InxGa1−xSb (x = 0.0625)/InxGa1−xSb (x = 0.125) interface, (001) orientation, at the in-plane lattice constant of GaSb
functional: HSE06 + SOC
CBO (second layer relative to the first layer): -0.0197 eV
VBO (first layer relative to the second layer): -0.0267 eV
calculated Eg(first layer): 0.499 eV
calculated Eg(second layer): 0.453 eV

GaAs/In0.0625Al0.1875Ga0.75As0.5P0.5 on GaAs(001)
functional: HSE06 + SOC
CBO (second layer relative to the first layer): 0.284 eV
VBO (first layer relative to the second layer): 0.270 eV
calculated Eg(first layer): 1.30 eV
calculated Eg(second layer): 1.86 eV

β-AlIn0.5Ga0.5O3/β-Al0.25Ga1.75O3 on β-Ga2O3(−201)
functional: a dielectric-dependent hybrid + SOC
CBO (second layer relative to the first layer): -0.132 eV
calculated Eg(first layer): 5.13 eV
calculated Eg(second layer): 5.25 eV

GaSb/Cd0.9375Mg0.0625S0.4375Se0.5625 interface, (110) orientation, at the in-plane lattice constant of GaSb
functional: HSE06 + SOC
remark: this method failed a lab check: barrier for electrons
CBO (second layer relative to the first layer): -0.636 eV

In0.125Al0.3125Ga0.5625As0.375P0.625/AlAs interface, (001) orientation, at the in-plane lattice constant of GaAs
functional: HSE06 + SOC
CBO (second layer relative to the first layer): -0.117 eV
VBO (first layer relative to the second layer): 0.193 eV
calculated Eg(first layer): 1.90 eV
calculated Eg(second layer): 1.97 eV

LaGa0.75Sc0.25O3/YScO3 on K0.5Ag0.5TaO3(001)
functional: a dielectric-dependent hybrid + SOC
remark: this method failed a lab check: barrier for electrons
CBO (second layer relative to the first layer): 0.285 eV

PbHfO3/CaHfO3 on CaHfO3(001)
functional: a dielectric-dependent hybrid + SOC
remark: this method failed a lab check: barrier for electrons
CBO (second layer relative to the first layer): 2.56 eV

GaSb/Hg0.4375Zn0.25Mg0.3125Se interface, (110) orientation, at the in-plane lattice constant of GaSb
functional: HSE06 + SOC
remark: this method failed a lab check: barrier for electrons
CBO (second layer relative to the first layer): -0.818 eV

Zn0.25Mg0.75Te/MgTe on MgTe(001)
functional: HSE06 + SOC
CBO (second layer relative to the first layer): 0.219 eV
VBO (first layer relative to the second layer): 0.243 eV
calculated Eg(first layer): 2.54 eV
calculated Eg(second layer): 3.00 eV

AlSb/Al0.1875Ga0.8125Sb on GaSb(001)
functional: HSE06 + SOC
CBO (second layer relative to the first layer): -0.292 eV
VBO (first layer relative to the second layer): -0.364 eV
calculated Eg(first layer): 1.46 eV
calculated Eg(second layer): 0.800 eV

ZnxCd1−xSe (x = 0.3125)/Hg0.25Zn0.25Cd0.4375Mg0.0625S0.6875Se0.3125 interface, (001) orientation, at the in-plane lattice constant of InP
functional: HSE06 + SOC
CBO (second layer relative to the first layer): -0.183 eV
VBO (first layer relative to the second layer): 0.219 eV
calculated Eg(first layer): 1.56 eV
calculated Eg(second layer): 1.59 eV

In0.1875Al0.5625Ga0.25Sb/Al0.5625Ga0.4375As0.375Sb0.625 interface, (110) orientation, at the in-plane lattice constant of GaSb
functional: HSE06 + SOC
CBO (second layer relative to the first layer): -0.325 eV
VBO (first layer relative to the second layer): 0.228 eV
calculated Eg(first layer): 1.07 eV
calculated Eg(second layer): 0.973 eV

PbZrxTi1−xO3 (x = 0.75)/Sr0.5Pb0.5Hf0.75Ti0.25O3 interface, (001) orientation, at the in-plane lattice constant of Sr0.5Pb0.5Hf0.75Ti0.25O3
functional: a dielectric-dependent hybrid + SOC
remark: this method failed a lab check: barrier for electrons
CBO (second layer relative to the first layer): 0.244 eV

AlxGa1−xAs (x = 0.75)/AlxGa1−xAs (x = 0.875) interface, (110) orientation, at the in-plane lattice constant of AlAs
functional: HSE06 + SOC
CBO (second layer relative to the first layer): -0.0671 eV
VBO (first layer relative to the second layer): 0.0750 eV
calculated Eg(first layer): 1.98 eV
calculated Eg(second layer): 1.98 eV

InxGa1−xP (x = 0.125)/Al0.8125Ga0.1875As0.125P0.875 interface, (001) orientation, at the in-plane lattice constant of GaP
functional: HSE06 + SOC
CBO (second layer relative to the first layer): -0.442 eV
VBO (first layer relative to the second layer): 0.423 eV
calculated Eg(first layer): 2.11 eV
calculated Eg(second layer): 2.09 eV

Si/Si0.6875Ge0.1875Sn0.125 interface, (001) orientation, at the in-plane lattice constant of Si0.6875Ge0.3125
functional: HSE06 + SOC
CBO (second layer relative to the first layer): 0.224 eV
VBO (first layer relative to the second layer): -0.482 eV
calculated Eg(first layer): 0.918 eV
calculated Eg(second layer): 0.660 eV

ZnO/CdxZn1−xO (x = 0.0625) interface, (10−10) orientation, at the in-plane lattice constant of GaN
functional: HSE06 + SOC
CBO (second layer relative to the first layer): -0.146 eV
calculated Eg(first layer): 2.47 eV
calculated Eg(second layer): 2.29 eV

β-(InxGa1−x)2O3 (x = 0.25)/β-AlxIn1−xGaO3 (x = 0.5) interface, (−201) orientation, at the in-plane lattice constant of β-In0.5Ga1.5O3
functional: a dielectric-dependent hybrid + SOC
CBO (second layer relative to the first layer): 0.268 eV
calculated Eg(first layer): 4.42 eV
calculated Eg(second layer): 4.59 eV

ZnxCd1−xSe (x = 0.25)/CdxMg1−xSe (x = 0.125) interface, (001) orientation, at the in-plane lattice constant of Zn0.25Cd0.75Se
functional: HSE06 + SOC
CBO (second layer relative to the first layer): 0.916 eV
VBO (first layer relative to the second layer): 0.668 eV
calculated Eg(first layer): 1.54 eV
calculated Eg(second layer): 3.12 eV

InxGa1−xP (x = 0.5)/In0.6875Al0.1875Ga0.125As0.125P0.875 interface, (001) orientation, at the in-plane lattice constant of GaAs
functional: HSE06 + SOC
CBO (second layer relative to the first layer): -0.0797 eV
VBO (first layer relative to the second layer): -0.0638 eV
calculated Eg(first layer): 1.94 eV
calculated Eg(second layer): 1.80 eV

ZnO/Mg0.3125Cd0.25Zn0.4375O interface, (10−10) orientation, at the in-plane lattice constant of ZnO
functional: HSE06 + SOC
CBO (second layer relative to the first layer): -0.123 eV
calculated Eg(first layer): 2.47 eV
calculated Eg(second layer): 2.54 eV

In0.0625Al0.6875Ga0.25N/AlxGa1−xN (x = 0.875) interface, (0001) orientation, at the in-plane lattice constant of AlN
functional: HSE06 + SOC
CBO (second layer relative to the first layer): 0.605 eV
calculated Eg(first layer): 4.30 eV
calculated Eg(second layer): 5.33 eV

GaN/In0.3125Al0.1875Ga0.5N on In0.25Ga0.75N(10−10)
functional: HSE06 + SOC
CBO (second layer relative to the first layer): -0.398 eV
calculated Eg(first layer): 2.73 eV
calculated Eg(second layer): 2.35 eV

AlN/AlxGa1−xN (x = 0.125) interface, (10−10) orientation, at the in-plane lattice constant of Al0.5Ga0.5N
functional: HSE06 + SOC
CBO (second layer relative to the first layer): -1.06 eV
calculated Eg(first layer): 5.47 eV
calculated Eg(second layer): 3.62 eV

β-Ga2O3/β-Al0.75In0.5Ga0.75O3 interface, (010) orientation, at the in-plane lattice constant of β-Al0.75In0.5Ga0.75O3
functional: a dielectric-dependent hybrid + SOC
CBO (second layer relative to the first layer): 0.0648 eV
calculated Eg(first layer): 4.87 eV
calculated Eg(second layer): 4.95 eV

Al0.0625Ga0.9375As0.5P0.5/GaAs1−xPx (x = 0.875) interface, (001) orientation, at the in-plane lattice constant of GaAs
functional: HSE06 + SOC
CBO (second layer relative to the first layer): -0.187 eV
VBO (first layer relative to the second layer): 0.0515 eV
calculated Eg(first layer): 1.75 eV
calculated Eg(second layer): 1.61 eV

AlAs1−xSbx (x = 0.5)/GaSb interface, (110) orientation, at the in-plane lattice constant of AlAs0.5Sb0.5
functional: HSE06 + SOC
CBO (second layer relative to the first layer): -0.146 eV
VBO (first layer relative to the second layer): -0.973 eV
calculated Eg(first layer): 1.58 eV
calculated Eg(second layer): 0.456 eV

InxGa1−xSb (x = 0.125)/In0.25Ga0.75As0.3125Sb0.6875 interface, (001) orientation, at the in-plane lattice constant of InAs
functional: HSE06 + SOC
CBO (second layer relative to the first layer): -0.293 eV
VBO (first layer relative to the second layer): 0.162 eV
calculated Eg(first layer): 0.468 eV
calculated Eg(second layer): 0.336 eV

In0.1875Al0.125Ga0.6875As/Al0.3125Ga0.6875As0.6875P0.3125 interface, (001) orientation, at the in-plane lattice constant of GaAs
functional: HSE06 + SOC
CBO (second layer relative to the first layer): 0.356 eV
VBO (first layer relative to the second layer): 0.286 eV
calculated Eg(first layer): 1.23 eV
calculated Eg(second layer): 1.87 eV

In0.5625Al0.4375As/Al0.625Ga0.375As0.4375Sb0.5625 on InAs(110)
functional: HSE06 + SOC
CBO (second layer relative to the first layer): 0.619 eV
VBO (first layer relative to the second layer): -0.346 eV
calculated Eg(first layer): 0.762 eV
calculated Eg(second layer): 1.04 eV

In0.25Al0.1875Ga0.5625As/In0.4375Al0.1875Ga0.375As interface, (001) orientation, at the in-plane lattice constant of GaAs
functional: HSE06 + SOC
CBO (second layer relative to the first layer): -0.145 eV
VBO (first layer relative to the second layer): -0.0458 eV
calculated Eg(first layer): 1.26 eV
calculated Eg(second layer): 1.07 eV

AlxGa1−xAs (x = 0.1875)/Ge interface, (110) orientation, at the in-plane lattice constant of Ge
functional: HSE06 + SOC
remark: this method failed a lab check: barrier for electrons
CBO (second layer relative to the first layer): -0.0992 eV